Computed values

Formula & System & Theory & Remark & Transition-state level on the energy profile, with the gas-phase reactant as zero [eV] \\
\hline
NH3* → NH2* + H* on Mo(110) precovered with 2.7 CH2CHCH2/nm² & slab area 1.12 × 10⁻¹⁴ cm² per cell & rev-vdW-DF2 & this method missed its lab check on clean surfaces' barriers; the barrier may be too high, as the path starts above the reactants' lowest state; any barrier to entering the layer is left out & -0.03 \\